Calculated properties

| Compound | Symmetry | Case | Method | Remark | Result |
|---|---|---|---|---|---|
| monoclinic Ga2O3 | - | Te substituting for O (Te_O), charge 0, on the O site with 3 Ga at 1.84 to 1.94 Å, atom: O with 4 Ga at 1.87 to 2.13 Å, 4.3 Å from the defect | PBEsol ΔSCF on r2SCAN geometries | such values missed their lab check | O 1s core-level shift relative to the same site in the perfect crystal 0.22 eV; O 1s core-level binding energy shift relative to the average over O sites in the perfect crystal 0.33 eV |
| B in place of one W atom in the top plane of the W(100) surface | - | B relaxes off the site | rev-vdW-DF2 | this method missed its lab check on pure metals | substitutional impurity formation energy (μ_B set by gaseous BH3 minus 3/2 H2, μ_W by bulk solid W) -1.73 eV; energy of the impurity at this site relative to the same kind of site 4.6 Å deep (negative means more stable here) -3.63 eV |
| alpha-quartz SiO2 | P3221 | C on Si's site next to a vacancy of Si, charge -3, spin 1/2, about C1 symmetry, nucleus: O with 2 Si at 1.60 to 1.62 Å, part of the defect, 3.67 Å from the atom with the most spin | DD-PBE0 on HSE06 geometries | HSE06, which gave the structure, may spread the hole too far | ¹⁷O A_iso 0.09 MHz; ¹⁷O anisotropic HFCC A_aniso (A∥ = A_iso + 2A_aniso) -0.17 MHz; e²qQ/h for ¹⁷O -5.84 MHz; Voronoi atomic spin population ρ -0.001 electrons |
| MgO | Fm-3m | recoiling Mg atom, bonded to 6 O, 184-atom cell at 0 K, kicked along [-0.03 0.87 1], 41° from pointing at a bonded neighbour, on a line that passes 0.2 Å from the Mg atom 3.0 Å ahead | r2SCAN molecular dynamics | this method missed its lab check in oxides; may depend on the cell's size, as an interstitial ended nearer an image of its vacancy | threshold displacement energy for any permanent damage 37.4 eV; E_d (Frenkel defect, not necessarily of the primary knock-on atom) 37.4 eV |
| splitting of adsorbed MoF2 into adsorbed MoF and one fluorine adatom on the silicon-terminated (10-11) plane of hexagonal MoSi2 | - | - | RPBE//rev-vdW-DF2 | the saddle has no imaginary mode on a rigid slab; the surface itself rearranges; the saddle is mainly another motion than the bond's breaking | transition-state energy relative to the adsorbed reactant 0.40 eV |
| SiH2(NEt2)2 adsorbed on Ru(0001), with a quarter layer of O in hcp hollows (2×2) | - | undissociated, 0.57 molecules/nm² | rev-vdW-DF2 | not checked against measurements; partly dissociated, with a bond stretched by over 18%; at best metastable, as a reacted form is lower in r2SCAN+rVV10; a bond of the surface opens | E_slab+ads − E_slab − E_ads,free -2.15 eV |
| H2O on hydroxylated monoclinic HfO2(001) with 7.6 bridging OH per nm² | - | undissociated, 0.95 molecules/nm² | r2SCAN+rVV10 | not checked against measurements | E_slab+ads − E_slab − E_ads,free -1.01 eV |
| gas-phase dissociative electron attachment e⁻ + ZrMeCl3 → ZrMeCl2 + Cl⁻ | - | - | ωB97M-V//ωB97X-D3(BJ) | not checked against measurements | thermodynamic energy threshold E_thr at 0 K 1.51 eV |
| melt-quenched amorphous InGaZnO4 (quench rate 3 K/ps) | - | O atom (bonded to 2 Ga and 1 Zn; 2.64 Å from the defect) at an O vacancy holding one H (charge -1; as H on metal; the missing O was bonded to 2 In and 1 Ga; nearest metals Ga at 1.5 Å, In at 1.8 Å, In at 2.3 Å, Zn at 3.1 Å and Zn at 3.2 Å) | HSE06 on r2SCAN geometries | such values missed their lab check; a learned potential made the glass; it may ionize in a larger cell; metals trap two of the electrons, and in HSE06 such forms are almost never as stable as charge +1 | ¹⁷O quadrupolar coupling constant C_Q 5.58 MHz |
| Si(110):H with one H on every atop site | - | band of the Si-H stretch of SiH bonded to three Si (5 modes per cell) at the reacting site before the step Si-H* + MoO2Cl2 → Si-MoO2Cl* + HCl, supercell cross-section 1.3 nm² | PBEsol | - | average length of the stretching bonds 1.508 angstrom |
| gas-phase reaction IrH(CO)4 → IrH(CO)3 + CO | - | - | r2SCAN+rVV10//PBE0-D3(BJ) | not checked against measurements | ΔH_rxn at 298 K 127.6 kJ mol⁻¹ |
| the gas-phase dissociative ionization e⁻ + WO(OH) → WO + OH⁺ + 2 e⁻ | - | - | r2SCAN-D4//ωB97X-D3(BJ) | not checked against measurements; a ground state's spin is unsure | thermodynamic energy threshold E_thr at 0 K 18.24 eV |
| Si + Pd system (two neutral atoms in free space) | - | μ < 0 if Pd is δ−, lowest-energy electronic solution found | scalar-relativistic r2SCAN | - | dipole moment at R = 1.1 Å -0.88 D; dipole moment at R = 1.2 Å -0.57 D; dipole moment at R = 1.3 Å -0.22 D; dipole moment at R = 1.4 Å -1.03 D; dipole moment at R = 1.5 Å -0.69 D; dipole moment at R = 1.6 Å -0.41 D |
| Pd_5/W2N(001), tetragonal β-Mo2N prototype, unterminated | - | minimum-energy configuration found, non-reacted with the surface | r2SCAN+rVV10 | this method missed its lab check; the slab's magnetism may be an artefact; this method wrongly makes the bulk metal magnetic; the surface is metastable, as it has a lower form | E_form per atom (vs. bulk metal) -0.38 eV |
| S substituting for Mo at the coincidence interface of tetragonal MoSi2(110) with bcc Ta(110) | - | one solute atom per 1.06 nm², matched at 3:7 surface cells, rotated by 24.7°, Ta strained by 1.4% and -3.1% | r2SCAN | not checked against measurements; an idealized interface, with no sites tried inside the Ta; the solute relaxes over 1 Å off that site | segregation energy at the most stable site, relative to a substitutional site in bulk MoSi2 (negative = favorable segregation) -3.04 eV |
| vacancy of Te beside a vacancy of Te across the layer in free-standing monolayer 2H-WTe2 | - | - | rev-vdW-DF2 | such values missed their lab check | (0/-1) acceptor level above the valence band 1.13 eV; (0/-1) acceptor level below the conduction band -0.04 eV; CTL (0/-1) w.r.t. vacuum -3.76 eV; (-1/-2) double acceptor level above the valence band 1.59 eV; (-1/-2) double acceptor level below the conduction band -0.49 eV; CTL (-1/-2) w.r.t. vacuum -3.31 eV |